Calculated properties

Q: What does r2SCAN give for an O atom (bonded to 1 In and 2 Ga; 2.72 Å from the defect) at an O vacancy holding one H (charge -1; as H on metal; the missing O was bonded to 2 In, 1 Ga and 1 Zn; nearest metals Zn at 1.9 Å, Ga at 2.0 Å, In at 2.6 Å, In at 2.8 Å and Ga at 3.2 Å) in amorphous InGaZnO4 of low density (5.53 g/cm³) (remark: such values missed their lab check; a learned potential made the glass; metals trap two of the electrons, and in HSE06 such forms are almost never as stable as charge +1)?
A: The nuclear quadrupole coupling constant C_Q of ¹⁷O is 5.39 MHz and the electric-field-gradient (EFG) asymmetry η is 0.40.

Q: What does ωB97M-V/SMD//B3LYP-D4 give for the first transition state in the aqueous oxidation of the Si-Si bond of SiH3-SiH3 (a cluster model of silicon) by HO2⁻ (3 further explicit waters, etchant at 1 mol/L, multistep oxidation; at this point: Si-O forms)?
A: The Si–Si(leaving group) Wiberg bond index is 0.99, the net atomic charge of the silicon centre from intrinsic atomic orbitals is 0.37 e and the charge of the departing Si atom in the intrinsic atomic orbital basis is 0.45 e.

Task: estimate the HSE06 ΔSCF on r²SCAN+rVV10 geometries result for an F atom (bonded to Si of the surface; one of 2 alike) of reacted NF3 (split into FN (on Si) and 2 × F (on Si)) on H-terminated Si(100)-(2×1) (one H per dimer atom) (surface concentration Γ = 0.85 nm⁻²) (remark: other products may be lower).
Answer: F 1s BE (vs. E_vac of the adsorbate-free surface, one-point calibration to experiment) 690.87 eV

Q: What does r²SCAN+rVV10 on rescaled rev-vdW-DF2 geometries give for In substituting for one Si atom at a depth of 4.4 Å in Si-terminated C54 TiSi₂(111) (indexed with a < b < c) (remark: the same calculation in rev-vdW-DF2 missed its lab check on pure metals; the clean surface is partly reconstructed)?
A: The substitution energy E_sub with InH₃ gas minus 3/2 H₂ as the In reservoir and solid Si as the Si reservoir is -0.44 eV.

Task: estimate the rev-vdW-DF2 result for an adatom of O on free-standing monolayer WS2 (2H) under 2% biaxial compression (remark: not checked against measurements).
Answer: binding energy of the free neutral atom to the sheet (positive if bound) 3.47 eV

Q: What does rev-vdW-DF2 give for CH₃N(CH₂)CH₂(a) → CH₃N(CH)CH₂(a) + H(a) on the Mo(110) facet?
A: The transition-state C–H bond length for the bond being broken is 1.56 Å, the abs(ν_imag) at the TS, rigid slab is 1055 1/cm, the net adsorbate charge at the transition state from Bader analysis is -0.97 e and the ZPE(TS) − ZPE(reactant state) is -0.14 eV.

Task: estimate the PBEsol result for Be-alloyed rock-salt MgO containing 4 Be in place of Mg per 16 formula units (fully strained (111) epitaxial film on VN, one quasi-random configuration, SG P1) (remark: not checked against measurements; for one orientation of the dopants).
Answer: ω_min of the optical phonons at Γ (32-atom cell, nonanalytic term excluded) 143 1/cm and highest optical phonon frequency at q = 0 (32-atom cell, no non-analytical correction) 998 1/cm

Q: What does r²SCAN ΔSCF on r²SCAN+rVV10 geometries give for an N atom (bonded to O and Co, and to 2 Ru and Al of the surface) of intact adsorbed Co(CO)3(NO) on bare RuAl(110) surface (surface concentration Γ = 1.00 nm⁻²) (remark: not checked against measurements; at best metastable, as a reacted form is lower)?
A: The N 1s core-electron binding energy shift (ΔCEBE) from the N with bonded neighbours O and Co in Co(CO)₃(NO) vapour, once the pre-adsorption work function is added to the surface value is -4.30 eV, the initial-state part of the N 1s shift (relative to N bonded to O and Co in gaseous Co(CO)3(NO), after adding the adsorbate-free surface's work function) is -1.16 eV and the final-state (screening) part of the N 1s shift (relative to N bonded to O and Co in gaseous Co(CO)3(NO), after adding the adsorbate-free surface's work function) is -3.14 eV.

Q: What does transition-state theory on CCSD(T)//PBE0-D3(BJ) give for the gas-phase reaction BH2(OSiMe3) → BH + SiMe3(OH) (remark: not checked against measurements; the saddle lies below the separated products)?
A: The log10 of the high-pressure-limit rate constant in s⁻¹ at 200 °C is -36.5, the log10 of the high-pressure-limit rate constant in s⁻¹ at 300 °C is -27.7 and the log10 of the high-pressure-limit rate constant in s⁻¹ at 400 °C is -21.5.

Q: What does PBE0-D3(BJ)//ωB97X-D3(BJ) give for gas-phase ligand exchange between RhH(CO)₄ and Al(CH₃)₃ to form Rh(CH₃)(CO)₄ and AlH(CH₃)₂ (remark: not checked against measurements)?
A: The enthalpy of reaction at 298 K is 75.8 kJ mol⁻¹.

Task: estimate the r²SCAN+rVV10 result for a Pca2_1 Hf₀.₅Zr₀.₅O₂(001) ferroelectric capacitor with TiN(110) top and bottom electrodes in short circuit (8 cation planes thick, ordered alloy, rock-salt TiN strained to fit the film, abrupt single-domain model, polarization counted from cubic fluorite, at the interface that the polarization points away from) (remark: not checked against measurements; the film reconstructed here).
Answer: interplanar distance from the film's interfacial cation layer to the nearest electrode plane 2.45 Å, buckling of the interfacial electrode plane 0.27 Å, Bader charge per unit area of the electrode half nearer the interface 1.90 e/nm², mean O Bader charge (outermost O sites of the film) -1.34 e and Δz_max of the film's O beyond its outermost cations 1.22 Å

Q: What does r2SCAN give for a scandium-for-zinc substitution (ScZn) in ZnO (charge +1, atom: O with 1 Sc at 2.00 Å and 3 Zn at 2.02 Å, 2.0 Å from the defect)?
A: The ground-state Bader charge of O is -1.30 e and the defect-induced change in the Bader charge on oxygen is -0.03 e.

Task: estimate the rev-vdW-DF2 result for Ni(acac)2 adsorbed on Al/Ni-terminated NiAl(110) precovered with 7.3 CH3 per nm² (1.64 nm² cell, acac: acetylacetonate).
Answer: length of the longest C-C bond within the adsorbed species 1.51 Å, length of the Ni–O bond in the adsorbed state 1.84 Å and length of the C–O bond in the adsorbed state 1.28 Å

Task: estimate the LDA result for SrTiO₃ (perovskite, 8 f.u. cell, 4 Zr in place of Ti) (one quasi-random cell, stress-free, space group Cc, pseudocubic axes a ≤ b ≤ c, single domain at 0 K and fixed strain) (remark: the same calculation in r2SCAN+rVV10 missed its lab check; seems to include a switch that may be irreversible; the cell is polar, so this may be a frozen ferroelectric's response; omits the quantum motion that keeps real SrTiO3 non-polar).
Answer: large-signal permittivity along a over ±1 MV/cm 133, induced polarization P_ind (1 MV/cm, E ∥ a, stiffer sense) 5.60 μC/cm2, energy storage density at 1 MV/cm along the a axis, in the stiffer sense 2.66 J/cm³, induced dipole moment per unit volume along a at 1 MV/cm (softer bias polarity) 17.68 μC/cm2 and a-axis stored energy density U at 1 MV/cm for the softer polarity 5.70 J/cm³

Q: What does HSE06 give for a defect pair of an aluminum-for-hafnium substitution and a nitrogen-for-oxygen substitution (AlHf–NO) in m-HfO₂ (charge +3, spin 1/2, on the O site with 3 Hf at a mean 2.08 Å, about C1 symmetry, nucleus: N with 2 O at 1.30 to 1.35 Å, 1 Al at 1.92 Å and 1 Hf at 2.84 Å, part of the defect and with the most spin)?
A: The a_iso(¹⁴N) is 41.3 MHz, the b(¹⁴N) in A∥ = a + 2b is 34.5 MHz, the ¹⁴N nuclear quadrupole coupling constant is 4.79 MHz, the EFG asymmetry (Vxx − Vyy)/Vzz is 0.42, the integrated spin magnetization in the atom's Voronoi volume is 0.570 electrons and the s-projected spin magnetization within the atom's PAW sphere is 0.021 electrons.

Task: estimate the r²SCAN+rVV10 result for vacancy–substitutional complex V_S–Y_Mo in a freestanding 2H-MoS₂ sheet (remark: such values missed their lab check).
Answer: donor level (+/0) above Ev -0.09 eV, donor ionization energy (+/0) 1.85 eV, (+1/0) transition level referenced to vacuum -6.25 eV, acceptor ionization energy (0/−) 0.81 eV, acceptor level (0/−) below Ec 0.96 eV and (0/-1) transition level referenced to vacuum -5.35 eV

Q: What does r²SCAN+rVV10//rev-vdW-DF2 give for surface-bound Al(CH₃)ClI on aluminum-terminated Al₃Ti(110) (remark: the same calculation in rev-vdW-DF2 missed its lab check; some starts fell apart, so it may be short-lived)?
A: The energy of adsorption (negative = exothermic) is -1.99 eV and the reaction energy of formation from solid aluminum and the gases CH₄, HCl, HI and H₂ is -3.42 eV.

Q: What does RPBE ΔSCF on r²SCAN+rVV10 geometries give for a Si atom (in ClH2Si; bonded to 2 H and Cl, and to Si of the surface) of reacted SiH2Cl2 (split into ClH2Si (on Ni and Si) and Cl (on Si)) on bare (010) surface of NiSi (space group Pnma, b < a and b < c) (surface concentration Γ = 0.89 nm⁻²) (remark: its lab check passed, but had no case like this; the thin slab distorts; the surface is metastable, as it has a lower form; other products may be lower)?
A: The Si 2p3/2 XPS peak position on a Fermi-referenced binding-energy scale calibrated with one measured line is 100.67 eV and the ΔEB(Si 2p3/2) relative to the substrate line is 1.00 eV.

Q: What does LAK on r²SCAN geometries give for SnO2 (P42/mnm) with Ce on 6.25% of the Sn sites (1.7×10²¹ cm⁻³) (periodic array of neutral dopants, at the undoped r2SCAN lattice, no spin-orbit coupling) (remark: not checked against measurements; other states lie between the host-like edges)?
A: The energy separation of filled and empty bands in the doped crystal at the calculated k-points is 2.512 eV.

Task: estimate the ωB97X-D3(BJ) result for an intermediate species in the vapor-phase ligand exchange of ZrF₄ with Al(CH₃)₃ producing Zr(CH₃)F₃ and Al(CH₃)₂F (2S+1 = 1, both reactant-side and product-side bonds present).
Answer: ΔS(298 K, 1 bar) relative to separated reactants -172.8 J/(mol K), bond length d_Zr–Al of the additional bond between the two reacting species 2.72 Å, Mayer bond order of the additional Zr–Al bond between the two reactants 0.14, bond length d_Zr–C of the additional bond between the two reacting species 2.62 Å, Mayer bond order of the additional Zr–C bond between the two reactants 0.33 and Hirshfeld partial charge summed over the first reactant's atoms -0.19 e

Task: estimate the r²SCAN+rVV10 result for the band of the antisymmetric N-C stretch of CH3 bonded to N (mixed with the rock of CH3 bonded to N; one mode per cell) at the reacting site before the step O-H* + O-Hf(C5H5)(NMe2)2* → (O)2Hf(C5H5)(NMe2)* + HNMe2 (earlier: HfCp(NMe2)3 binds at O-H and loses NMe2 as HNMe2) on a-SiO₂ (4.1 OH/nm²) (lateral cell size 1.5 nm²) (remark: not checked against measurements; one small patch, and a learned potential made the glass).
Answer: IR intensity per cell from the dynamic dipole normal to the surface 1.1 km/mol

Task: estimate the rev-vdW-DF2 result for the CH adlayer on the Si-terminated CoSi₂(111) surface (simulation cell of 1.12 nm² in the surface plane) (remark: not checked against measurements; the surface itself rearranges).
Answer: average formation energy per adsorbate with respect to CH₄ and H₂ gases, 8.1 adsorbates/nm² 1.55 eV, average formation energy per adsorbate with respect to CH₄ and H₂ gases, 9.9 adsorbates/nm² 1.57 eV and average formation energy per adsorbate with respect to CH₄ and H₂ gases, 10.8 adsorbates/nm² 1.59 eV

Task: estimate the DD-RSH-CAM result for a calcium-for-titanium substitution (CaTi) in rutile TiO₂ in P4₂/mnm.
Answer: Ca–O nearest-neighbour bond length for charge 0 2.11 Å, off-center distance of the Ca dopant, charge state 0 0.37 Å, Ca–O nearest-neighbour bond length for charge -1 2.18 Å, off-center distance of the Ca dopant, charge state -1 0.07 Å, Ca–O nearest-neighbour bond length for charge -2 2.19 Å and off-center distance of the Ca dopant, charge state -2 0.01 Å

Task: estimate the r²SCAN+rVV10 result for an isolated slab with 8 metal-atom layers built from bulk P21/c ZrO₂ in the (011) orientation (adsorbate: O as peroxide, atoms added per face per cell: 1, cell area: 38 Å²) (remark: not checked against measurements; rough).
Answer: ΔE(S→T) 3.4 eV